DFT results

amorphous In-Zn oxide (In:Zn = 1:3), In atom (bonded to 5 O; 2.60 Å from the defect) at interstitial H (charge +1; as a hydroxyl; nearest metals Zn at 2.3 Å, Zn at 2.4 Å, In at 2.6 Å, In at 2.8 Å and In at 2.9 Å) by LAK on r2SCAN geometries (remark: such values missed their lab check, which had only other elements; a learned potential made the glass) => QCC C_Q for In-115 -208 MHz
amorphous ternary oxide containing indium and zinc in a mole ratio of 1 to 1, In atom (bonded to 6 O; 3.60 Å from the defect) at an O vacancy holding one H (charge +1; as H on metal; the missing O was bonded to 3 In and 1 Zn; nearest metals Zn at 1.8 Å, In at 2.2 Å, In at 2.3 Å, In at 2.8 Å and In at 2.9 Å) by LAK on r2SCAN geometries (remark: such values missed their lab check, which had only other elements; a learned potential made the glass) => QCC C_Q for In-115 229 MHz